With r2SCAN, we obtain for SrZnGa2Al (space group I-4m2) an unsigned quadrupole coupling constant (QCC) of Zn of 9.50 MHz, a highest zero-field quadrupole resonance frequency of the Zn nuclei of 2.85 MHz, a gallium electric field gradient (Vzz) of 1.43 ×10²¹ V/m², a gallium electric field gradient (EFG) asymmetry parameter of 0.14, an unsigned quadrupole coupling constant (QCC) of Ga of 5.93 MHz and a highest zero-field quadrupole resonance frequency of the Ga nuclei of 2.97 MHz.